First-principles data

optB88-vdW predicts that the YCo2BGe(100) surface (I4mm, no. 107) (slab thickness = 7.4 Å) has a density of states within about 0.2 eV of the Fermi level of 0.494 states/eV per atom. HISS predicts that a (100) surface slab of Ca2MgPt2 (~9 Å thick, outermost Ca replaced by Cd) (remark: doubtful) has a density of states within about 0.2 eV of the Fermi level of 0.284 states/eV per atom. BEEF-vdW predicts that V5WRu4 (P4/mmm, no. 123) has a density of states within about 0.2 eV of the Fermi level of 1.253 states/eV per atom. GGA-PBEsol predicts that the (100) surface of AuCuZn2 (Pmmn) (11.0 Å film) has a density of states within about 0.2 eV of the Fermi level of 0.337 states/eV per atom. GGA-PBEsol predicts that a (101) surface slab of BaSr2In3 (approximately 8 Å thick, {310} in cubic notation, with thallium replacing the outermost indium) has a density of states within about 0.2 eV of the Fermi level of 0.697 states/eV per atom. vdW-DF-cx gives the Mg3PtPd2(101) surface (P4/mmm, no. 123) (slab thickness = 11.5 Å) a density of states within about 0.2 eV of the Fermi level of 0.303 states/eV per atom. HSE predicts that a (11-20) surface slab of PdNi (~8 Å thick, outermost Pd replaced by Fe) has a density of states within about 0.2 eV of the Fermi level of 0.311 states/eV per atom, a spin polarisation near the Fermi level of -10.49 % and a largest spin moment on one atom of 3.562 μB. GGA-PBEsol gives Zr4TiIn3 (I4/mmm, no. 139) a density of states within about 0.2 eV of the Fermi level of 0.943 states/eV per atom, a shear modulus (Hill average) of 48.67 GPa, a Young's modulus (Hill average) of 126.5 GPa, an elastic constant C11 of 140.2 GPa, an elastic constant C12 of 94.62 GPa and an elastic constant C13 of 81.37 GPa. GGA-PBEsol predicts that the YScSi(100) surface (I4/mmm, no. 139) (slab thickness = 4.2 Å) has a density of states within about 0.2 eV of the Fermi level of 1.506 states/eV per atom. r²SCAN gives the MgTaN2(101) surface (I4_1/amd, no. 141) (slab thickness = 7.7 Å) a density of states within about 0.2 eV of the Fermi level of 0.170 states/eV per atom. r²SCAN gives the (100) surface of MoPtNi2 (I4/mmm) (3.7 Å film) a density of states within about 0.2 eV of the Fermi level of 1.409 states/eV per atom. LDA predicts that the CoGaGe(100) surface (P4/nmm, no. 129) (slab thickness = 5.9 Å) has a density of states within about 0.2 eV of the Fermi level of 0.882 states/eV per atom and a largest spin moment on one atom of 0.004 μB. HSE gives the Sc2PBi(11-20) surface (R3m, no. 160) (slab thickness = 5.6 Å) (remark: doubtful: the run may have ended in a false, metastable or unconverged electronic or spin state) a density of states within about 0.2 eV of the Fermi level of 0.373 states/eV per atom. LDA gives the Ca2NiCuSn4(010) surface (Amm2, no. 38) (slab thickness = 4.4 Å) a density of states within about 0.2 eV of the Fermi level of 0.560 states/eV per atom. LDA gives the VB3(001) surface (C2/m, no. 12) (slab thickness = 5.5 Å) a density of states within about 0.2 eV of the Fermi level of 0.167 states/eV per atom. SOGGA predicts that Ta4GaGeC2 (P-6m2) has a density of states within about 0.2 eV of the Fermi level of 0.362 states/eV per atom. HISS+SOC predicts that the SrMgHfPt2(100) surface (I-4m2, no. 119) (slab thickness = 6.5 Å) has a density of states within about 0.2 eV of the Fermi level of 0.384 states/eV per atom. GGA-PBEsol predicts that a (11-20) surface slab of IrRhZn4Si2 (~8 Å thick, outermost Ir replaced by Co) has a density of states within about 0.2 eV of the Fermi level of 0.360 states/eV per atom. r2SCAN+SOC predicts that Sr2LaTe3 (P-3m1, no. 164) has a density of states within about 0.2 eV of the Fermi level of 0.355 states/eV per atom. HSE predicts that the Mn2CoAl2B2(100) surface (Cmmm, no. 65) (slab thickness = 5.7 Å) has a density of states within about 0.2 eV of the Fermi level of 0.246 states/eV per atom, a spin polarisation near the Fermi level of 19.30 % and a largest spin moment on one atom of 3.420 μB. GGA-PBEsol gives the InAl8(001) surface (I4/mmm, no. 139) (slab thickness = 8.0 Å) (remark: doubtful) a density of states within about 0.2 eV of the Fermi level of 0.502 states/eV per atom. vdW-DF-C09 gives the Mn2Ga2Sn(0001) surface (P-3m1, no. 164) (slab thickness = 5.0 Å) a density of states within about 0.2 eV of the Fermi level of 0.786 states/eV per atom, a spin polarisation near the Fermi level of -55.15 % and a largest spin moment on one atom of 3.599 μB. EV93 gives a (110) film of Rh8Pt (about 11 Å thick ({100} on the underlying cubic axes), with Au for the outermost Rh) a density of states within about 0.2 eV of the Fermi level of 1.191 states/eV per atom. r²SCAN predicts that the (110) surface of Y3Au2Ge4 (C2/m) (8.0 Å film) has a density of states within about 0.2 eV of the Fermi level of 0.222 states/eV per atom. r2SCAN+SOC gives the Zr2Si(10-10) surface (P-62m, no. 189) (slab thickness = 6.3 Å) a density of states within about 0.2 eV of the Fermi level of 1.427 states/eV per atom. HISS gives the Y2ZrZn3(10-10) surface (P-3m1, no. 164) (slab thickness = 8.4 Å) a density of states within about 0.2 eV of the Fermi level of 0.728 states/eV per atom. WC predicts that Pd3AgTe (P2_1/m, no. 11) has a density of states within about 0.2 eV of the Fermi level of 0.379 states/eV per atom. HSE predicts that the Fe3Pt2Pd(110) surface (P4/mmm, no. 123) (slab thickness = 7.6 Å) has a density of states within about 0.2 eV of the Fermi level of 0.299 states/eV per atom, a spin polarisation near the Fermi level of -38.01 % and a largest spin moment on one atom of 3.520 μB. HSE gives the Ag2Cu3In(010) surface (Cm, no. 8) (slab thickness = 6.1 Å) a density of states within about 0.2 eV of the Fermi level of 0.271 states/eV per atom. GGA-PBEsol gives USb (Pm-3m, no. 221) a density of states within about 0.2 eV of the Fermi level of 2.423 states/eV per atom, a mean Fermi velocity of 1.200 10⁵ m/s, a spin polarisation near the Fermi level of 82.48 % and a largest spin moment on one atom of 2.347 μB. As measured, USb (Fm-3m) has an ordered moment of 2.82 μB (for U, antiferromagnetic). WC predicts that the PdAuCu3(001) surface (C2/c, no. 15) (slab thickness = 6.5 Å) has a density of states within about 0.2 eV of the Fermi level of 0.314 states/eV per atom. r2SCAN+rVV10 predicts that Fe3PtNi3 (I4mm, no. 107) has a density of states within about 0.2 eV of the Fermi level of 0.852 states/eV per atom, a spin polarisation near the Fermi level of -65.02 % and a largest spin moment on one atom of 3.176 μB.